Simulation summary

With r²SCAN and r²SCAN+rVV10, we obtain for SnTe$_2$S$_6$ [C2/m] (remark: has imaginary modes) an ion-clamped dielectric constant of 11.2, a refractive index of 3.34, a refractive index anisotropy (Δn) of 1.242, an optical reflectivity at photon energies below E$_g$ of 0.291, a clamped-ion polarisability of 40.4 Å³ per formula unit and a largest ω$_{LO}$ among the polar modes of 332 cm-1.